{"compound": "(110)-oriented MgF2 surface", "system": "ligand transfer F* + Al(C2H5)3 → C2H5* + AlF(C2H5)2, which hands C2H5 to a top Mg atom (originally bonded to 5 F), 1.58 nm² cell", "method": "r2SCAN+rVV10", "d(C–Mg) of the new bond in the product [Å]": 2.16}